{"formula": "Y2CF2", "sg": "P-3m1", "case": "temperature: 300, grain: 20", "xc": "r²SCAN", "largest principal value of the r2SCAN BTE lattice thermal conductivity tensor at 300 K [W/(m·K)]": 8.70, "direction-averaged phonon thermal conductivity of the isotopically pure crystal at 300 K from the Boltzmann transport equation with r2SCAN [W/(m·K)]": 7.62, "four-phonon (4ph) share of scattering among the phonons responsible for heat transport at 300 K from the Peierls–Boltzmann equation in r2SCAN [%]": 7.0, "Λ at κ_cum/κL = 0.5 (r2SCAN phonon BTE, 300 K) [nm]": 18.5, "lattice thermal conductivity κa at 300 K from r2SCAN BTE calculations [W/(m·K)]": 8.70, "phonon thermal conductivity along b at 300 K from r²SCAN Boltzmann transport calculations [W/(m·K)]": 8.70}